DFT results

With DFT-LDA, we obtain for RhMn (space group Pm-3m) a calculated band-gap energy of 0.0 eV.

Calculations on hexagonal Ru3Ti (space group No. 194) with r²SCAN+SOC yield a ΔHf of -0.2 eV atom⁻¹.

With WC, we obtain for tetragonal AgCuGe2La (space group No. 119) an average DOS within approximately ±0.2 eV of the Fermi level of 0.267 states/eV per atom.

With r2SCAN meta-GGA, we obtain for orthorhombic CdPb2S3 (space group No. 71) a V/N of 25 Å3/atom.

With r2SCAN meta-GGA, we obtain for triclinic Al2BeSe3Te (space group No. 1) a ΔHf of -0.9 eV atom⁻¹.

Calculations on hexagonal BiHf2N (space group No. 194) with r2SCAN meta-GGA yield a calculated band-gap energy of 0.0 eV.

With HSE06 hybrid DFT, we obtain for tetragonal Cu2LaLuO2Se2 (space group No. 99) (+1% (100) biaxial strain) a calculated band-gap energy of 2.0 eV.

Calculations on monoclinic Al2GaInP2Sb2 (space group No. 3) (+1.2% (001) biaxial strain) with PET-OMat-S (machine-learned potential) yield a V/N of 27 Å3/atom.

With DFT-LDA, we obtain for rhombohedral Cs2O8PbSe2 (space group No. 166) a ΔHf of -1.3 eV atom⁻¹.

Calculations on AsSeBr (space group P21/m) with rVV10 yield a ΔHf of -0.4 eV atom⁻¹.

With HSE06+BSE, we obtain for wurtzite GaN (space group P63mc) an index of refraction at 589 nm (excitons included) of 2.460. Experimentally, GaN (P63mc) has a refractive index of 2.35 (wurtzite, at 1000 nm).

Calculations on Sc3S2 (space group R-3m) with PET-OMat-S (machine-learned potential) yield a ΔHf of -1.5 eV atom⁻¹.

With HSE06 hybrid DFT, we obtain for rhombohedral Pb3S5Zn2 (space group No. 166) a me* of 0.27 mₑ.

Calculations on hexagonal AgAuNb (space group No. 194) with GGA-PBEsol yield an elastic modulus C33 of 401.3 GPa, an elastic modulus C44 of 44.07 GPa, a Poisson's ratio (Hill) of 0.324, a vL (polycrystal) of 4.625 km/s, a vt (polycrystal) of 2.360 km/s and a Debye temperature from elastic wave velocities of 307.9 K.

Calculations on Rb4HI3 (space group Pm-3m) with r2SCAN meta-GGA (remark: doubtful) yield a mh* (harmonic average over directions) of 6.270 mₑ.

Calculations on trigonal MgPbS3Sn (space group No. 156) with GGA-PBEsol yield an incompressibility of 65 GPa.

With GGA-PBEsol, we obtain for tetragonal CrMoNi8 (space group No. 83) an average DOS within approximately ±0.2 eV of the Fermi level of 1.159 states/eV per atom.

Calculations on tetragonal PdTa2 (space group No. 129) with GGA-PBEsol yield a bulk resistivity at room temperature of 22 micro-ohm cm.

With HSE06+BSE, we obtain for CdP2O6 (space group P-31m) an index of refraction at 589 nm (excitons included) of 1.906.

With r²SCAN+SOC, we obtain for trigonal AlMn2Si2 (space group No. 164) (remark: not the ground state) a net magnetic moment μ of 0.9 μB/atom.

With HSE06 hybrid DFT, we obtain for cubic AuSb (space group No. 225) a V/N of 23 Å3/atom.

With PBEsol+DMFT, we obtain for trigonal C4MoSnW2 (space group No. 156) a largest lasting magnetic moment of any d shell in the paramagnetic regime of 0.060 μB, a highest instantaneous on-site magnetic moment of the d electrons of 1.712 μB and a m*/m_band of 1.018.

Calculations on cubic TiV4W (space group No. 216) (-2% (001) biaxial strain) with HSEsol yield an average DOS within approximately ±0.2 eV of the Fermi level of 1.039 states/eV per atom, an E(ε) − E(0) of 8.328 meV/atom and an average in-plane normal stress (+ tensile, − compressive) of -5.991 GPa.

Calculations on tetragonal Al2BaGaSi (space group No. 107) with r2SCAN meta-GGA yield a V/N of 22 Å3/atom.